formula & symmetry & case & theory & result \\
\hline
NiSi & Pnma & free-standing 1.11 nm thick (001) film, 16 atomic layers, both faces Si-terminated and cut 0.59 Å above the next Ni layer, with 5.9 O atoms/nm² adsorbed in an ordered layer on the top face & DFT (r2SCAN) & DOS at EF per conductor atom 0.314 states/(eV atom) \\
Sc2Al & P63/mmc & aluminum atoms randomly occupying scandium lattice sites, c = 5.9/100 per lattice site, or 9% relative to Sc sites only & r2SCAN on PBEsol geometries & DOS at EF 0.88 states/(eV atom) \\